DFT results

Formula	Symmetry	System	Functional	Work function Φ [eV]
AuPt2Y3Zn3	-	(10-10) slab, roughly 13 Å in thickness, outermost Y sites occupied by La	v2-sregTM	2.84
(10-11)-oriented Cu2Ni2Ru surface	R-3m, No. 166	slab thickness = 6.6 Å	GGA-PBEsol	4.81
Ga3Mg4Pt2	-	(100) slab, ≈14-Å-thick layer with the outermost Mg substituted by In, indices in the ordered crystal's lattice basis	rVV10	4.40
(0 1 0)-oriented As3CuSn2 surface	Cc, No. 9	slab thickness = 18.7 Å	optPBE-vdW	4.69
(11-20)-oriented Al4Ge2RhY surface	R-3m, No. 166	slab thickness = 4.1 Å	HSE	3.97
(1 0 0)-oriented Ge2PdY2 surface	P4/mbm, No. 127	slab thickness = 6.8 Å	r²SCAN+SOC	3.46
(0 0 1)-oriented Ru2Ta3W surface	Imma, No. 74	slab thickness = 6.7 Å	GGA-PBEsol	4.79
Fe5Pt4Pd	P2/m	(110) surface, 4.6 Å film	HSE	4.89
YRu2GeSi	-	(100) film, about 8 Å thick, with Ni for the outermost Ru	GGA-PBEsol	4.16
NiAs-type AlP	P63/mmc	(10-10) surface, 15.5 Å film	HSE12	6.18
Mo2Zn	-	(10-10) slab, film thickness ~12 Å, {211}-oriented with respect to the parent cubic axes, Al in place of the outermost Mo	MGGAC	4.74
(1 1 1)-oriented CNi6Zn2 surface	Fm-3m, No. 225	slab thickness = 4.2 Å	r²SCAN	5.13